Simulation summary

Formula & Space group & Case & Functional & Remark & Final-state energy for H2O dissociation onto adjacent sites (r2SCAN) [eV] \\
\hline
Ba3SrSn2RuO10 & Cmmm & (010) surface & r2SCAN & on (010), O next to Ba and Sr, H to O & -1.09 \\
TaNbBC & Cmcm & (010) surface & r2SCAN & on the Nb side of (010), next to Nb & -3.05 \\
CoRuGa2(110) slab & No. 225 & - & r2SCAN & on (110), O next to Co, Ga and Ru, H to Ru & -0.76 \\
Fe2Co4PdPt8Al & P4/mmm & (114) surface & r2SCAN & on (114), O next to Fe, H to Co and Pt & -1.18 \\